DFT results

Crystal & Case & Method & Remark & Change in the valence band offset (boron phosphide's edge minus the polar layer's) [eV] & Change in the conduction band offset (boron phosphide's edge minus the polar layer's) [eV] & Change in the mean electrostatic potential at boron phosphide's atoms relative to the polar layer's [V] \\
\hline
monolayer boron phosphide on a polar monolayer of α-In2Se3-type Ga2Se3 & 2×2 on √3×√3 cells, rotated by 30°, the polar layer strained to fit, as the polar layer's dipole switches from away from boron phosphide to toward it & rev-vdW-DF2 with spin-orbit coupling & not checked against measurements & -0.944 & -1.454 & 0.967 \\